First-principles data

| Compound | Space group | Case | Theory | Remark | Result |
|---|---|---|---|---|---|
| adsorbed H2Se on clean CoSi2(111) with a Si–Co–Si triple layer as the outermost layer | - | coverage 0.91 per nm², reacted: split into SeH (on Co and Si) and H (on Co), 1 Se-H bond opened | vdW-DF2 | not checked against measurements; other products may be lower | reactive adsorption energy from the gas (negative if exothermic) -1.15 eV |
| gaseous In(vinyl)3 | - | name: trivinylindium | ωB97M-V without VV10//ωB97X-D3(BJ) | - | net dipole moment 0.00 D |
| trigonal tellurium | P3121 | point defect Br_{Te} | r2SCAN+rVV10 with HSE06 band edges | an unsure finite-size correction; spin-orbit coupling matters here, and is left out; a charge may not be stable; this method missed its lab check | donor level (0/+) above E_v 0.49 eV; donor level (0/+) below E_c 0.12 eV; acceptor level (-/0) above E_v 0.55 eV; acceptor level (-/0) below E_c 0.06 eV |
| bare Ru(0001) surface | - | bis(ethylcyclopentadienyl)ruthenium adsorbed on a full inhibitor layer of ethanethiol (bound by EtSH → C2H5S* + ½ H2; 6.3 per nm²), 1.57 nm² cell, gas at 10 Pa | transition-state theory on r2SCAN+rVV10 | not checked against measurements; with estimated vibrations | base-10 logarithm of the equilibrium fractional coverage of the intact adsorbate at 250 °C, without reactions -8.3 |
| unsupported 3-cation-layer ZrO2 (010) slab cleaved from the monoclinic P21/c phase | - | bare | r2SCAN+rVV10 | not checked against measurements; it may have no barrier to the lower form; only metastable | surface excess stress parallel to the cell edge of length 5.13 Å (positive values indicate tension) 0.91 N/m; surface stress component perpendicular to the 5.13 Å axis (positive in tension) 0.29 N/m; absolute shear surface stress along the 5.13 Å lattice vector 0.76 N/m |
| TiN(001)/monoclinic HfO2(010)/TiN(001) capacitor | - | Hf atom (bonded to 6 O at 2.00 to 2.40 Å; 5.4 Å into the monoclinic HfO2(010) from the electrode's outer plane) in a stack | r2SCAN | one small model of the interface; the stack has a lower, rebuilt form | topological (Bader) charge of Hf in the ground state 2.70 e |
| one tungsten atom replacing a host atom in the outermost atomic plane of the stepped (321) face of molybdenum | - | - | BEEF-vdW on rescaled rev-vdW-DF2 geometries | the same calculation in rev-vdW-DF2 missed its lab check on pure metals | substitutional formation energy E_form (W supplied by solid tungsten, Mo removed to solid molybdenum) 0.37 eV; segregation energy relative to the equivalent site 4.0 Å below the surface (negative if this site is favored) 0.35 eV |
| an isolated pair of neutral Ar and Br atoms | - | lowest electronic state found, head-on collision, by centre-of-mass energy | scalar-relativistic MP2 | not checked against measurements | classical turning point at 1000 eV 0.532 Å |